| Crystal | Case | Method | Remark | Binding energy (positive if bound) relative to 2 separate atoms of interstitial H 5.1 Å into the GaN (Fermi level at the VBM of GaN) [eV] |
|---|---|---|---|---|
| N vacancy decorated with 2 H atoms in the interfacial region of Al2O3 on GaN(0001) | 0.9 Å into the GaN from interface 2, the N face, (000-1), of GaN against Al2O3 | DFT-HSE06 | one site in one model; includes a wider rearrangement of the stack; the defect moves or rebonds away from this site; an unsure charge correction; the passivant doesn't stay bonded at the defect; not checked against measurements | 0.94 |